Q: What does r²SCAN+SOC give for TiHf2NbC4 [Pmm2]?
A: The heat of formation is -1.00 eV per atom.

Task: estimate the DFT-r2SCAN result for Al6N2P2SbAs [No. 1].
Answer: heat of formation -0.67 eV per atom

Task: estimate the DFT-PBEsol result for NiAsSe [No. 31].
Answer: heat of formation -0.34 eV per atom

Q: What does PET-OMat-S (machine-learned potential) give for HfTaN [P3m1]?
A: The heat of formation is -1.09 eV per atom.

Q: What does DFT (LDA) give for Y3Ru2Au [P4/mmm]?
A: The heat of formation is -0.53 eV per atom.

Q: What does DFT (LDA) give for Cd5S2Se2Te [R3m]?
A: The heat of formation is -0.53 eV per atom.

Q: What does DFT-HSE06 give for La4Al2O [No. 139]?
A: The heat of formation is -1.03 eV per atom.

Task: estimate the DFT-PBEsol result for ZrTiSi2 [No. 26].
Answer: heat of formation -0.90 eV per atom

Task: estimate the SevenNet-0 (machine-learned potential) result for ScNi4In [No. 216].
Answer: heat of formation -0.42 eV per atom

Task: estimate the DFT-PBEsol result for Ti2In [No. 63].
Answer: heat of formation -0.18 eV per atom

Task: estimate the optB86b-vdW result for NbPdGe [No. 194].
Answer: heat of formation -0.38 eV per atom

Task: estimate the DFT-HSE06 result for CaZnGa [No. 194].
Answer: heat of formation -0.41 eV per atom

Q: What does DFT-r2SCAN give for HfZrAl4 [No. 216]?
A: The heat of formation is -0.56 eV per atom.

Q: What does DFT-PBEsol give for KInS2 [No. 156]?
A: The heat of formation is -0.85 eV per atom.

Task: estimate the DFT-r2SCAN result for HfZrSn2Te8 [I-4m2].
Answer: heat of formation -0.38 eV per atom

Task: estimate the DFT (LDA) result for Ta2W2Cu [No. 139].
Answer: heat of formation 0.07 eV per atom

Task: estimate the SG4 result for Cd3Zn2SeTe4 [No. 119].
Answer: heat of formation -0.36 eV per atom

Task: estimate the PET-OMat-S (machine-learned potential) result for Hf3S2Se2Te2 [C2/m] (remark: doubtful: it includes the strain energy of another functional's geometry).
Answer: heat of formation -1.24 eV per atom

Task: estimate the optPBE-vdW result for Pb5STe4 [No. 12] (remark: doubtful: it includes the strain energy of another functional's geometry).
Answer: heat of formation -0.46 eV per atom

Task: estimate the DFT (LDA) result for Ti3Zn2Si [No. 123].
Answer: heat of formation -0.37 eV per atom

Q: What does optB88-vdW give for BaSrIr2Ge6 [Amm2] (remark: doubtful: it includes the strain energy of another functional's geometry)?
A: The heat of formation is -0.49 eV per atom.

Q: What does DFT-PBEsol give for MgPd2Cd3 [No. 191]?
A: The heat of formation is -0.22 eV per atom.

Q: What does DFT-r2SCAN give for KBaSrLa3Ca6 [No. 107]?
A: The heat of formation is 0.12 eV per atom.

Q: What does MACE-MPA-0 (machine-learned potential) give for InGaSb2 [No. 8]?
A: The heat of formation is -0.14 eV per atom.

Q: What does RPA@r²SCAN give for IrSn2 [No. 140]?
A: The heat of formation is -0.28 eV per atom.

Q: What does MACE-MPA-0 (machine-learned potential) give for AuSnBi [No. 216]?
A: The heat of formation is -0.08 eV per atom.

Q: What does r²SCAN+D3(BJ)+SOC give for Zn5S2Te3 [No. 44] (remark: doubtful: it includes the strain energy of another functional's geometry)?
A: The heat of formation is -0.68 eV per atom.

Q: What does DFT (LDA) give for Y2AgCu [No. 123]?
A: The heat of formation is -0.27 eV per atom.

Task: estimate the BEEF-vdW result for InBiO4 [Cmcm].
Answer: heat of formation -1.00 eV per atom

Task: estimate the DFT-r2SCAN result for BaAu2O2 [No. 141].
Answer: heat of formation -1.27 eV per atom

Task: estimate the DFT-PBEsol result for Ti2Si5C7 [No. 160].
Answer: heat of formation -0.16 eV per atom

Task: estimate the PET-OMat-S (machine-learned potential) result for ZnIn2SnAs4 [No. 121].
Answer: heat of formation -0.20 eV per atom